Calculated properties

Within HSE06 + spin-orbit coupling, an In0.3125Ga0.6875As0.25Sb0.75/In0.0625Ga0.9375As0.0625Sb0.9375 heterostructure, coherently strained to (001)-oriented GaSb is found to have a conduction band offset of In0.0625Ga0.9375As0.0625Sb0.9375 with respect to In0.3125Ga0.6875As0.25Sb0.75 of 0.197 eV, a valence band offset of In0.3125Ga0.6875As0.25Sb0.75 with respect to In0.0625Ga0.9375As0.0625Sb0.9375 of -0.0598 eV, a calculated energy gap of In0.3125Ga0.6875As0.25Sb0.75 of 0.313 eV and a calculated energy gap of In0.0625Ga0.9375As0.0625Sb0.9375 of 0.451 eV.
La0.5Bi0.5Ga0.5Y0.5O3/KTaO3 on KTaO3(001) was studied in a dielectric-dependent hybrid + spin-orbit coupling (remark: this method failed a lab check: barrier for electrons), where its conduction band offset of KTaO3 with respect to La0.5Bi0.5Ga0.5Y0.5O3 equals -1.09 eV.
Within HSE06 + spin-orbit coupling, a GaSb/In0.75Al0.25As0.875Sb0.125 heterostructure, coherently strained to (001)-oriented GaSb is found to have a conduction band offset of In0.75Al0.25As0.875Sb0.125 with respect to GaSb of -0.590 eV, a valence band offset of GaSb with respect to In0.75Al0.25As0.875Sb0.125 of 0.518 eV, a calculated energy gap of GaSb of 0.589 eV and a calculated energy gap of In0.75Al0.25As0.875Sb0.125 of 0.517 eV.
Within HSE06 + spin-orbit coupling, a Si1−xGex (x = 0.25)/Si1−xGex (x = 0.5) heterostructure, coherently strained to (001)-oriented Si0.75Ge0.25 is found to have a conduction band offset of Si0.5Ge0.5 with respect to Si0.75Ge0.25 of 0.136 eV, a valence band offset of Si0.75Ge0.25 with respect to Si0.5Ge0.5 of -0.254 eV, a calculated energy gap of Si0.75Ge0.25 of 1.02 eV and a calculated energy gap of Si0.5Ge0.5 of 0.902 eV.
GaSb/In0.5625Ga0.4375As0.3125Sb0.6875 on GaSb(001) was studied in HSE06 + spin-orbit coupling, where its conduction band offset of In0.5625Ga0.4375As0.3125Sb0.6875 with respect to GaSb equals -0.419 eV, its valence band offset of GaSb with respect to In0.5625Ga0.4375As0.3125Sb0.6875 equals 0.0399 eV, its calculated energy gap of GaSb equals 0.589 eV and its calculated energy gap of In0.5625Ga0.4375As0.3125Sb0.6875 equals 0.210 eV.
a HgxCd1−xTe (x = 0.5)/MgTe heterostructure, coherently strained to (001)-oriented CdTe was studied in HSE06 + spin-orbit coupling, where its conduction band offset of MgTe with respect to Hg0.5Cd0.5Te equals 1.61 eV, its valence band offset of Hg0.5Cd0.5Te with respect to MgTe equals 0.904 eV, its calculated energy gap of Hg0.5Cd0.5Te equals 0.425 eV and its calculated energy gap of MgTe equals 2.93 eV.
an InAs/Al0.3125Ga0.6875As0.0625Sb0.9375 heterostructure, coherently strained to (110)-oriented InAs was studied in HSE06 + spin-orbit coupling, where its conduction band offset of Al0.3125Ga0.6875As0.0625Sb0.9375 with respect to InAs equals 1.15 eV, its valence band offset of InAs with respect to Al0.3125Ga0.6875As0.0625Sb0.9375 equals -0.466 eV, its calculated energy gap of InAs equals 0.300 eV and its calculated energy gap of Al0.3125Ga0.6875As0.0625Sb0.9375 equals 0.979 eV.
a ZnxCd1−xSe (x = 0.3125)/Hg0.4375Zn0.25Mg0.3125S0.5Se0.5 heterostructure, coherently strained to (001)-oriented InP was studied in HSE06 + spin-orbit coupling, where its conduction band offset of Hg0.4375Zn0.25Mg0.3125S0.5Se0.5 with respect to Zn0.3125Cd0.6875Se equals -0.185 eV, its valence band offset of Zn0.3125Cd0.6875Se with respect to Hg0.4375Zn0.25Mg0.3125S0.5Se0.5 equals 0.188 eV, its calculated energy gap of Zn0.3125Cd0.6875Se equals 1.56 eV and its calculated energy gap of Hg0.4375Zn0.25Mg0.3125S0.5Se0.5 equals 1.56 eV.
Within HSE06 + spin-orbit coupling, an InxGa1−xAs (x = 0.125)/AlAs1−xSbx (x = 0.125) heterostructure, coherently strained to (001)-oriented GaAs is found to have a conduction band offset of AlAs0.875Sb0.125 with respect to In0.125Ga0.875As of 0.197 eV, a valence band offset of In0.125Ga0.875As with respect to AlAs0.875Sb0.125 of 0.337 eV, a calculated energy gap of In0.125Ga0.875As of 1.09 eV and a calculated energy gap of AlAs0.875Sb0.125 of 1.62 eV.
a GaP/GaAs1−xPx (x = 0.9375) heterostructure, coherently strained to (001)-oriented GaP was studied in HSE06 + spin-orbit coupling, where its conduction band offset of GaAs0.0625P0.9375 with respect to GaP equals -0.00394 eV, its valence band offset of GaP with respect to GaAs0.0625P0.9375 equals -0.0606 eV, its calculated energy gap of GaP equals 2.22 eV and its calculated energy gap of GaAs0.0625P0.9375 equals 2.15 eV.
a KxAg1−xSbO3 (x = 0.5)/KTaO3 heterostructure, coherently strained to (001)-oriented KTaO3 was studied in a dielectric-dependent hybrid + spin-orbit coupling (remark: this method failed a lab check: barrier for electrons), where its conduction band offset of KTaO3 with respect to K0.5Ag0.5SbO3 equals 2.16 eV.
Within a dielectric-dependent hybrid + spin-orbit coupling, β-Al0.25In0.25Ga1.5O3/β-Al0.5In0.5GaO3 on β-Al0.25In0.25Ga1.5O3(010) is found to have a conduction band offset of β-Al0.5In0.5GaO3 with respect to β-Al0.25In0.25Ga1.5O3 of -0.0712 eV, a calculated energy gap of β-Al0.25In0.25Ga1.5O3 of 4.94 eV and a calculated energy gap of β-Al0.5In0.5GaO3 of 4.69 eV.
an In0.125Al0.5Ga0.375As/Al0.25Ga0.75As0.375P0.625 heterostructure, coherently strained to (001)-oriented GaAs was studied in HSE06 + spin-orbit coupling, where its conduction band offset of Al0.25Ga0.75As0.375P0.625 with respect to In0.125Al0.5Ga0.375As equals -0.162 eV, its valence band offset of In0.125Al0.5Ga0.375As with respect to Al0.25Ga0.75As0.375P0.625 equals 0.0845 eV, its calculated energy gap of In0.125Al0.5Ga0.375As equals 1.85 eV and its calculated energy gap of Al0.25Ga0.75As0.375P0.625 equals 1.78 eV.
InP0.75Sb0.25/InAs on InAs(001) was studied in HSE06 + spin-orbit coupling, where its conduction band offset of InAs with respect to InP0.75Sb0.25 equals -0.388 eV, its valence band offset of InP0.75Sb0.25 with respect to InAs equals 0.0376 eV, its calculated energy gap of InP0.75Sb0.25 equals 0.650 eV and its calculated energy gap of InAs equals 0.300 eV.
Within HSE06 + spin-orbit coupling, an AlxGa1−xAs (x = 0.9375)/Ge heterostructure, coherently strained to (110)-oriented GaAs (remark: this method failed a lab check: barrier for electrons) is found to have a conduction band offset of Ge with respect to Al0.9375Ga0.0625As of -0.0468 eV.
a ZnS/ZnSe heterostructure, coherently strained to (110)-oriented ZnS0.5Se0.5 was studied in HSE06 + spin-orbit coupling, where its conduction band offset of ZnSe with respect to ZnS equals 0.0406 eV, its valence band offset of ZnS with respect to ZnSe equals -0.761 eV, its calculated energy gap of ZnS equals 3.05 eV and its calculated energy gap of ZnSe equals 2.33 eV.
Within a dielectric-dependent hybrid + spin-orbit coupling, β-AlGaO3/β-In0.25Ga1.75O3 on β-Ga2O3(001) is found to have a conduction band offset of β-In0.25Ga1.75O3 with respect to β-AlGaO3 of -1.07 eV, a calculated energy gap of β-AlGaO3 of 6.04 eV and a calculated energy gap of β-In0.25Ga1.75O3 of 4.86 eV.
Within a dielectric-dependent hybrid + spin-orbit coupling, a PbSnO3/YGaxIn1−xO3 (x = 0.25) heterostructure, coherently strained to (001)-oriented PbSnO3 (remark: this method failed a lab check: barrier for electrons) is found to have a conduction band offset of YGa0.25In0.75O3 with respect to PbSnO3 of 1.19 eV.
Within a dielectric-dependent hybrid + spin-orbit coupling, BaSnO3/PbZr0.75Sn0.25O3 on BaSnO3(001) (remark: this method failed a lab check: barrier for electrons) is found to have a conduction band offset of PbZr0.75Sn0.25O3 with respect to BaSnO3 of 1.64 eV.
Within HSE06 + spin-orbit coupling, an InxAl1−xN (x = 0.125)/GaN heterostructure, coherently strained to (10−10)-oriented In0.125Al0.875N is found to have a conduction band offset of GaN with respect to In0.125Al0.875N of -0.469 eV, a calculated energy gap of In0.125Al0.875N of 4.41 eV and a calculated energy gap of GaN of 3.36 eV.
Within HSE06 + spin-orbit coupling, a GaSb/In0.1875Al0.8125As0.125Sb0.875 heterostructure, coherently strained to (001)-oriented GaSb is found to have a conduction band offset of In0.1875Al0.8125As0.125Sb0.875 with respect to GaSb of 0.441 eV, a valence band offset of GaSb with respect to In0.1875Al0.8125As0.125Sb0.875 of 0.379 eV, a calculated energy gap of GaSb of 0.589 eV and a calculated energy gap of In0.1875Al0.8125As0.125Sb0.875 of 1.41 eV.
GaSb/InP0.625Sb0.375 on GaSb(110) was studied in HSE06 + spin-orbit coupling, where its conduction band offset of InP0.625Sb0.375 with respect to GaSb equals -0.488 eV, its valence band offset of GaSb with respect to InP0.625Sb0.375 equals 0.427 eV, its calculated energy gap of GaSb equals 0.593 eV and its calculated energy gap of InP0.625Sb0.375 equals 0.532 eV.
Within HSE06 + spin-orbit coupling, a GaSb/In0.625Al0.375As0.9375Sb0.0625 heterostructure, coherently strained to (001)-oriented GaSb is found to have a conduction band offset of In0.625Al0.375As0.9375Sb0.0625 with respect to GaSb of -0.459 eV, a valence band offset of GaSb with respect to In0.625Al0.375As0.9375Sb0.0625 of 0.611 eV, a calculated energy gap of GaSb of 0.589 eV and a calculated energy gap of In0.625Al0.375As0.9375Sb0.0625 of 0.742 eV.
Within HSE06 + spin-orbit coupling, Al0.75Ga0.25As0.4375Sb0.5625/Al0.25Ga0.75As0.5Sb0.5 on In0.1875Al0.8125As(001) is found to have a conduction band offset of Al0.25Ga0.75As0.5Sb0.5 with respect to Al0.75Ga0.25As0.4375Sb0.5625 of 0.0374 eV, a valence band offset of Al0.75Ga0.25As0.4375Sb0.5625 with respect to Al0.25Ga0.75As0.5Sb0.5 of -0.161 eV, a calculated energy gap of Al0.75Ga0.25As0.4375Sb0.5625 of 1.24 eV and a calculated energy gap of Al0.25Ga0.75As0.5Sb0.5 of 1.12 eV.